First-principles data

Calculations on the aqueous cleavage of the Si-N bond of Si(NH2)2F-N(SiH3)2 (a cluster model of silicon nitride) by H3PO4 with H3O⁺ (3 further explicit waters, etchant at 1 mol/L, its parts already together, associative path) with PBE0-D3(BJ)/SMD//B3LYP-D4 (remark: this method missed its lab check) yield a ΔG of the reactant complex vs. separated reactants (25 °C) of -9.9 kJ/mol, a free energy of intermediate 1 (adduct) at 25 °C with respect to the separated reactants of -32.0 kJ/mol, a Gibbs free energy of the second transition state (H transfer) relative to the separated reactants at 25 °C of -33.6 kJ/mol, a free energy of intermediate 2 (an adduct) with respect to the isolated reactants at 25 °C of -67.1 kJ/mol, a G(INT3, adduct) − G(separated reactants) at 25 °C of -84.3 kJ/mol and a ΔG(INT4) vs. separated reactants (adduct, 25 °C) of -82.8 kJ/mol.